{"compound": "substitutional N at the Cu site 1.0 Å below the Al-terminated θ-CuAl₂(001) surface", "system": "relaxed N position: off-site", "method": "r2SCAN+rVV10 on rescaled rev-vdW-DF2 geometries", "remark": "the same calculation in rev-vdW-DF2 missed its lab check on pure metals; metastable, as a structure with a displaced host atom lies lower; reference state: metastable, as the impurity lies lower away from the site", "segregation energy E_seg with respect to the same type of site at a depth of 3.5 Å (negative if this site is favoured) [eV]": -1.03}
{"compound": "cubic Au (gold)", "space_group": "#225", "system": "interstitial N at the intrinsic stacking fault on (111)", "method": "RPBE on rescaled r2SCAN geometries (VASP)", "remark": "not checked against measurements", "segregation energy at the lowest-energy site in the fault (negative = bound) [eV]": -0.044}
{"compound": "Al3Sc", "space_group": "Pm-3m", "system": "Cr on Al's site at the coherent twin boundary on (111)", "method": "RPBE on r2SCAN geometries", "remark": "not checked against measurements", "ΔE_seg (site adjacent to the fault plane, nearest position, negative = segregation favored) [eV]": -0.073}
{"compound": "cubic Ir (iridium)", "space_group": "#225", "system": "Si on Ir's site at the intrinsic stacking fault on (111)", "method": "r²SCAN", "remark": "not checked against measurements", "ΔE_seg (site adjacent to the fault plane, nearest position, negative = segregation favored) [eV]": -0.261}
{"compound": "hexagonal SiC (silicon carbide)", "space_group": "#186", "system": "Se on Si's site at the single Shockley stacking fault (3,1) on (0001), 4H polytype, Zhdanov notation read towards the Si face, charge state 0", "method": "PBEsol on rescaled r2SCAN geometries (VASP)", "remark": "not checked against measurements; a lower structure may be missing", "segregation energy E_seg from a cubic site in the bulk to the site nearest the stacking-fault plane (negative values indicate attraction) [eV]": 0.213, "ΔE_seg (most stable site near the fault vs. bulk cubic site, < 0 if bound) [eV]": -0.068}
{"compound": "Ag", "space_group": "Fm-3m", "system": "Nb on Ag's site at the coherent twin boundary on (111)", "method": "RPBE on r2SCAN geometries", "remark": "not checked against measurements", "ΔE_seg (site adjacent to the fault plane, nearest position, negative = segregation favored) [eV]": 0.036, "E_seg at the most stable site near the fault, negative for binding [eV]": 0.008}
{"compound": "cubic Pt (platinum)", "space_group": "#225", "system": "Ag on Pt's site at the top of the slip by 1/6[11-2] on (111)", "method": "r²SCAN", "remark": "not checked against measurements", "ΔE_seg (site adjacent to the fault plane, nearest position, negative = segregation favored) [eV]": -0.063, "Δγ per 1% of sites (dilute random solution estimate) [mJ/m²]": -4.6}
{"compound": "Ga in place of one Si atom 0.6 Å below the Ni-terminated δ-Ni2Si(100) surface", "system": "axes b < a < c", "method": "BEEF-vdW on rescaled rev-vdW-DF2 geometries", "remark": "the same calculation in rev-vdW-DF2 missed its lab check on pure metals", "segregation energy E_seg with respect to the same type of site at a depth of 3.5 Å (negative if this site is favoured) [eV]": -0.18}
{"compound": "cubic Mo (molybdenum)", "space_group": "#229", "system": "Be on Mo's site at the coherent twin boundary on (112)", "method": "RPBE on r2SCAN geometries", "remark": "not checked against measurements; the reference site may not be converged", "ΔE_seg (site adjacent to the fault plane, nearest position, negative = segregation favored) [eV]": 0.144, "E_seg at the most stable site near the fault, negative for binding [eV]": -0.158}
{"compound": "cubic Al (aluminum)", "space_group": "#225", "system": "Ni on Al's site at the intrinsic stacking fault on (111)", "method": "r2SCAN (VASP)", "remark": "not checked against measurements", "ΔE_seg (site adjacent to the fault plane, nearest position, negative = segregation favored) [eV]": 0.061, "E_seg at the most stable site near the fault, negative for binding [eV]": -0.033}
{"compound": "hexagonal Ru (ruthenium metal)", "space_group": "#194", "system": "Mo on Ru's site at the I2 stacking fault on (0001)", "method": "RPBE on r2SCAN geometries", "remark": "not checked against measurements", "ΔE_seg (site adjacent to the fault plane, nearest position, negative = segregation favored) [eV]": -0.037}
{"compound": "cubic RuAl (ruthenium aluminide)", "space_group": "#221", "system": "Co on Al's site at the top of the slip by [001] on (110)", "method": "PBEsol on r2SCAN geometries", "remark": "not checked against measurements; the reference site may not be converged; this method finds another magnetic state; the straight path's top, though a path that relaxes sideways is lower", "ΔE_seg (site adjacent to the fault plane, nearest position, negative = segregation favored) [eV]": 0.493, "E_seg at the most stable site near the fault, negative for binding [eV]": 0.011}
{"compound": "cubic Ge (germanium)", "space_group": "#227", "system": "interstitial Pd at the extrinsic stacking fault on (111), charge state 0", "method": "PBEsol on rescaled r2SCAN geometries (VASP)", "remark": "not checked against measurements", "ΔE_seg (most stable site in or adjacent to the fault, < 0 if bound) [eV]": -0.072}
{"compound": "cubic W (tungsten)", "space_group": "#229", "system": "Ru on W's site at the coherent twin boundary on (112)", "method": "PBEsol on r2SCAN geometries", "remark": "not checked against measurements", "ΔE_seg (site adjacent to the fault plane, nearest position, negative = segregation favored) [eV]": -0.457, "E_seg at the most stable site near the fault, negative for binding [eV]": -0.576}
{"compound": "CoSi(100) slab with one N atom substituted at the Si site 3.0 Å below its Co/Si-terminated surface", "system": "relaxed N position: off-site", "method": "BEEF-vdW on rescaled rev-vdW-DF2 geometries", "remark": "the same calculation in rev-vdW-DF2 missed its lab check on pure metals; run without spin, though it may be magnetic", "segregation energy E_seg with respect to the same type of site at a depth of 4.4 Å (negative if this site is favoured) [eV]": -0.32}
{"compound": "C_Sc in ScSi(010) (Sc termination, depth 2.6 Å)", "system": "axes c < a < b, C relaxes off the site", "method": "BEEF-vdW on rescaled rev-vdW-DF2 geometries", "remark": "the same calculation in rev-vdW-DF2 missed its lab check on pure metals; run without spin, though it may be magnetic; metastable, as the impurity lies lower away from the site; reference state: run without spin, though it may be magnetic; reference state: metastable, as the impurity lies lower away from the site", "segregation energy E_seg with respect to the same type of site at a depth of 4.8 Å (negative if this site is favoured) [eV]": -0.37}
{"compound": "GaSb", "space_group": "F-43m", "system": "Mg on Ga's site at the antiphase boundary on (110), charge -1", "method": "HSE06 on r2SCAN geometries (VASP)", "remark": "not checked against measurements", "ΔE_seg (site adjacent to the fault plane, nearest position, negative = segregation favored) [eV]": 0.463, "E_seg at the most stable site near the fault, negative for binding [eV]": -0.032}
{"compound": "InAs", "space_group": "F-43m", "system": "Al on In's site at the intrinsic stacking fault on (111), charge 0", "method": "r2SCAN (VASP)", "remark": "not checked against measurements", "ΔE_seg (site adjacent to the fault plane, nearest position, negative = segregation favored) [eV]": 0.010, "E_seg at the most stable site near the fault, negative for binding [eV]": -0.004}
{"compound": "cubic Si (silicon)", "space_group": "#227", "system": "In on Si's site at the coherent twin boundary on (111), charge state -1", "method": "HSE06 on r2SCAN geometries (VASP)", "remark": "not checked against measurements", "ΔE_seg (site adjacent to the fault plane, nearest position, negative = segregation favored) [eV]": -0.069}
{"compound": "Nb", "space_group": "Im-3m", "system": "Os on Nb's site at the coherent twin boundary on (112), after sliding sideways from the ideal structure", "method": "r²SCAN", "remark": "not checked against measurements", "ΔE_seg (site adjacent to the fault plane, nearest position, negative = segregation favored) [eV]": 0.253, "E_seg at the most stable site near the fault, negative for binding [eV]": 0.093}
{"compound": "cubic CdTe (cadmium telluride)", "space_group": "#216", "system": "Sb on Te's site at the intrinsic stacking fault on (111), charge state -1", "method": "r²SCAN", "remark": "not checked against measurements", "dopant segregation energy at the site closest to the fault plane, taken from the side of the polar fault with the lower dopant energy, negative values meaning segregation is favored [eV]": 0.022, "dopant segregation energy at the most favorable site near the fault, taken from the side of the polar fault with the lower dopant energy, negative values meaning segregation is favored [eV]": 0.006}
{"compound": "hexagonal GaN (gallium(III) nitride)", "space_group": "#186", "system": "P on N's site at the I1 stacking fault on (0001), charge state 0", "method": "PBEsol on r2SCAN geometries", "remark": "not checked against measurements", "ΔE_seg (site adjacent to the fault plane, nearest position, negative = segregation favored) [eV]": -0.048}
{"compound": "cubic GaAs (gallium(III) arsenide)", "space_group": "#216", "system": "As on Ga's site at the intrinsic stacking fault on (111), charge state 0", "method": "r2SCAN (VASP)", "remark": "not checked against measurements", "ΔE_seg (site adjacent to the fault plane, nearest position, negative = segregation favored) [eV]": -0.180, "change in the fault energy per 1% of sites (of the Ga sites, estimated for a dilute random solution) [mJ/m²]": -3.3}
{"compound": "InP", "space_group": "F-43m", "system": "Ge on In's site at the coherent twin boundary on (111), a rotation twin, charge +1", "method": "PBEsol on rescaled r2SCAN geometries (VASP)", "remark": "not checked against measurements; uncertain by about 0.005 eV from the potential step across the fault", "dopant segregation energy at the site closest to the fault plane, taken from the side of the polar fault with the lower dopant energy, negative values meaning segregation is favored [eV]": 0.026, "dopant segregation energy at the most favorable site near the fault, taken from the side of the polar fault with the lower dopant energy, negative values meaning segregation is favored [eV]": -0.005}
{"compound": "cubic NiAl (nickel monoaluminide)", "space_group": "#221", "system": "Ga on Ni's site at the antiphase boundary on (112), fault vector 1/2[11-1]", "method": "RPBE on r2SCAN geometries", "remark": "not checked against measurements", "ΔE_seg (site adjacent to the fault plane, nearest position, negative = segregation favored) [eV]": -0.872}
{"compound": "cubic Cu (copper)", "space_group": "#225", "system": "Zn on Cu's site at the top of the slip by 1/2[1-10] on (110)", "method": "RPBE on r2SCAN geometries", "remark": "not checked against measurements", "ΔE_seg (site adjacent to the fault plane, nearest position, negative = segregation favored) [eV]": -0.050}
{"compound": "substitutional I (Si site, 1.4 Å deep) in Si-terminated RhSi(011) (MnP prototype)", "system": "indexed with b < a < c", "method": "BEEF-vdW on rescaled rev-vdW-DF2 geometries", "remark": "the same calculation in rev-vdW-DF2 missed its lab check on pure metals; metastable, as the impurity lies over 1 eV lower away from the site; reference state: a whole plane shifted sideways, so it may depend on the slab's size", "segregation energy E_seg with respect to the same type of site at a depth of 4.2 Å (negative if this site is favoured) [eV]": -0.18}
{"compound": "hexagonal AlN (aluminum nitride)", "space_group": "#186", "system": "interstitial Na at the prismatic stacking fault on (11-20), fault vector 1/2[1-101], defect charge q = +1", "method": "HSE06 on r2SCAN geometries", "remark": "not checked against measurements", "segregation energy at the lowest-energy site in the fault (negative = bound) [eV]": -3.167}
{"compound": "cubic ZnTe (zinc telluride)", "space_group": "#216", "system": "Te vacancy at the intrinsic stacking fault on (111), charge state 0", "method": "PBEsol on r2SCAN geometries", "remark": "not checked against measurements; a lower structure may be missing", "ΔE_seg (site adjacent to the fault plane, nearest position, negative = segregation favored) [eV]": -0.003}
{"compound": "cubic AlAs (aluminum arsenide)", "space_group": "#216", "system": "interstitial Cu at the intrinsic stacking fault on (111), charge state +1", "method": "r²SCAN", "remark": "not checked against measurements", "minimum segregation energy over sites in the planar fault, for the side of the polar fault on which the defect has the lower energy, negative if bound to the fault [eV]": 0.077, "dopant segregation energy at the most favorable site near the fault, taken from the side of the polar fault with the lower dopant energy, negative values meaning segregation is favored [eV]": -0.004}
{"compound": "tetragonal MoSi₂ (molybdenum disilicide)", "space_group": "#139", "system": "Cr on Mo's site at the stacking fault on (110), fault vector 1/4[1-11]", "method": "RPBE on r2SCAN geometries", "remark": "not checked against measurements", "ΔE_seg (site adjacent to the fault plane, nearest position, negative = segregation favored) [eV]": -0.124}
{"compound": "cubic AlSb (aluminum antimonide)", "space_group": "#216", "system": "As on Sb's site at the intrinsic stacking fault on (111), charge state 0", "method": "PBEsol on rescaled r2SCAN geometries (VASP)", "remark": "not checked against measurements", "ΔE_seg (site adjacent to the fault plane, nearest position, negative = segregation favored) [eV]": 0.015, "E_seg at the most stable site near the fault, negative for binding [eV]": 0.006}